Calculated properties

Formula & Symmetry & experimental value & Theory & Remark & Result \\
\hline
Pr4Mn3GeO12 & P21 & - & r2SCAN+U & 4f levels left out & calculated band gap 0.57 eV \\
Fe3Rh & Pm-3m & - & DFT-r2SCAN & - & density 8.68 g/cm³; energy above competing phases 153 meV/atom; cohesive energy 4.87 eV/atom; states at Fermi level 1.00 per eV per atom \\
GdPt8Sn & Amm2 & - & DFT-r2SCAN & - & bulk modulus 209 GPa \\
K4Fe(CN)5 & Cm & - & DFT-r2SCAN & - & energy of formation -0.18 eV per atom \\
Ti3MoAl2 & P-3m1 & - & DFT-PBE & - & energy of formation -0.34 eV per atom \\
NaAcTe2 & Fm-3m & - & r2SCAN+rVV10 & - & net moment 0.00 μB per atom \\
cubic perovskite LaMnO3 & - & LaMnO3 (perovskite, Pnma): ordered moment = 3.9 μB (for Mn) & DFT-r2SCAN & - & largest atomic moment 3.33 μB; magnetisation 0.79 T; size of the spin polarisation at Fermi level 100 % \\
TlCuFe2Se4 & P4122 & - & r2SCAN+rVV10 & - & largest atomic moment 3.36 μB; magnetisation 0.00 T; lead of parallel spins over the best other order -427 meV per magnetic atom \\